Simulation summary

1. gas-phase reaction of SiH₃N(CH₃)₂ with H₂O₂ giving SiH₂(N(CH₃)₂)(OOH) and H₂: PW6B95-D3(BJ)//ωB97X-D3(BJ) (remark: the same calculation in ωB97M-V missed its lab check on activation energies) enthalpic barrier at 298 K from infinitely separated reactants along the singlet reaction path 125.3 kJ/mol
2. protolytic elimination of HCl from Ta(CH₃)₃Cl₂ + CH₃CH₂OH to form Ta(CH₃CH₂O)(CH₃)₃Cl in the gas phase: PW6B95-D3(BJ)//ωB97X-D3(BJ) (remark: the same calculation in ωB97M-V missed its lab check on activation energies) enthalpic barrier at 298 K from infinitely separated reactants along the singlet reaction path 15.7 kJ/mol
3. protolytic elimination of HF from WOF₄ + CH₃CH₂OH to form WO(CH₃CH₂O)F₃ in the gas phase: PBE0-D3(BJ)//ωB97X-D3(BJ) (remark: the same calculation in ωB97M-V missed its lab check on activation energies; the saddle lies below the separated products) enthalpic barrier at 298 K from infinitely separated reactants along the singlet reaction path -7.6 kJ/mol
4. the gas-phase protolysis MoF5 + HCOOH → Mo(HCOO)F4 + HF: CCSD(T)//ωB97X-D3(BJ) (remark: the same calculation in ωB97M-V missed its lab check on activation energies; a lower saddle may exist; its basis overbinds saddles with such heavy atoms, so the barrier is probably too low) enthalpy barrier at 298 K with respect to the free reactants on the doublet potential energy surface -22.0 kJ/mol
5. gas-phase protolysis Pt(CH3)(cod)I + HI → Pt(cod)I2 + CH4, cod: 1,5-cyclooctadiene: PW6B95-D3(BJ)//ωB97X-D3(BJ) (remark: the same calculation in ωB97M-V missed its lab check on activation energies) enthalpic barrier at 298 K from infinitely separated reactants along the singlet reaction path 49.6 kJ/mol
6. vapor-phase oxidative addition (OA) step Ru(CH₂CHCHCH₂)(CO)₂ + CH₃OH → RuH(CH₂CHCHCH₂)(CH₃O)(CO)₂: PW6B95-D3(BJ)//ωB97X-D3(BJ) (remark: the same calculation in ωB97M-V missed its lab check on activation energies; part of the path wasn't followed, so the barrier may be higher) enthalpic barrier at 298 K from infinitely separated reactants along the singlet reaction path 93.9 kJ/mol
7. the gas-phase oxygen transfer Ir(acac)(cod) + N2O → IrO(acac)(cod) + N2, acac: acetylacetonate, cod: 1,5-cyclooctadiene: ωB97M-V//ωB97X-D3(BJ) (remark: this method missed its lab check on activation energies; strong spin-orbit coupling is left out; a far lower saddle may exist) transition-state enthalpy relative to the separated reactants at 298 K for the triplet pathway 147.4 kJ/mol
8. gas-phase abstraction reaction between Sc(N(CH₃)₂)3 and NH₂ producing Sc(CH₃NCH₂)(N(CH₃)₂)2 plus NH₃: ωB97M-V//ωB97X-D3(BJ) (remark: this method missed its lab check on activation energies; the saddle lies below the separated products) enthalpy barrier at 298 K with respect to the free reactants on the doublet potential energy surface -123.8 kJ/mol
9. the gas-phase reaction RhF3 + NH3 → RhF2(NH2) + HF: CCSD(T)//ωB97M-V (remark: not checked against measurements; the saddle lies below the separated products; the program warned about an electronic state; the reactants first form a complex; the barrier from the reactants' complex may be much higher) enthalpy of activation at 298 K (one step, relative to separated reactants) -68.1 kJ/mol
10. the gas-phase protolysis Rh(EtCp)(chd) + N2H4 → Rh(NH2NH)(chd) + EtCpH, EtCpH: 1-ethylcyclopentadiene, chd: 1,3-cyclohexadiene: PW6B95-D3(BJ)//ωB97X-D3(BJ) (remark: the same calculation in ωB97M-V missed its lab check on activation energies) enthalpic barrier at 298 K from infinitely separated reactants along the singlet reaction path 162.4 kJ/mol
11. gas-phase protolysis SiH(N(CH3)2)3 + HCOOH → SiH(N(CH3)2)2(OCHO) + HN(CH3)2: r2SCAN-D4//ωB97X-D3(BJ) (remark: the same calculation in ωB97M-V missed its lab check on activation energies) enthalpic barrier at 298 K from infinitely separated reactants along the singlet reaction path -36.8 kJ/mol
12. protolytic elimination of HBr from MoO₂Br₂ + PH₃ to form MoO₂(PH₂)Br in the gas phase: PW6B95-D3(BJ)//ωB97X-D3(BJ) (remark: the same calculation in ωB97M-V missed its lab check on activation energies) enthalpic barrier at 298 K from infinitely separated reactants along the singlet reaction path 114.9 kJ/mol
13. Sb(N(CH₃)₂)3 + H → Sb(CH₃NCH₂)(N(CH₃)₂)2 + H₂ (gas-phase abstraction): r2SCAN-D4//ωB97X-D3(BJ) (remark: the same calculation in ωB97M-V missed its lab check on activation energies) enthalpy barrier at 298 K with respect to the free reactants on the doublet potential energy surface -23.1 kJ/mol
14. metathesis reaction SiBr₃CH₃ + Al(CH₃)₃ → SiBr₂(CH₃)₂ + Al(CH₃)₂Br in the gas phase: PBE0-D3(BJ)//ωB97X-D3(BJ) (remark: not checked against measurements) enthalpic barrier at 298 K from infinitely separated reactants along the singlet reaction path 68.0 kJ/mol
15. gas-phase protolysis SiH(N(CH3)2)(OH)2 + H2O → Si(N(CH3)2)(OH)3 + H2: r2SCAN-D4//ωB97X-D3(BJ) (remark: the same calculation in ωB97M-V missed its lab check on activation energies) enthalpic barrier at 298 K from infinitely separated reactants along the singlet reaction path 105.6 kJ/mol
16. gas-phase oxidative addition Mo(EtCp)2 + H2 → MoH2(EtCp)2: PBE0-D3(BJ)//ωB97X-D3(BJ) (remark: the same calculation in ωB97M-V missed its lab check on activation energies) transition-state enthalpy relative to the separated reactants at 298 K for the triplet pathway 65.5 kJ/mol